First-principles data

* amorphous form of InGaZnO₄, O atom (bonded to 3 In; 3.36 Å from the defect) at interstitial H (charge -1; as a hydroxyl; nearest metals Ga at 2.3 Å, In at 2.8 Å, In at 2.9 Å, In at 3.2 Å and In at 3.3 Å): r2SCAN (remark: such values missed their lab check; a learned potential made the glass; it may ionize in a larger cell; metals trap two of the electrons, and in HSE06 such forms are almost never as stable as charge +1) quadrupole coupling C_Q of ¹⁷O 4.59 MHz, field-gradient asymmetry η 0.23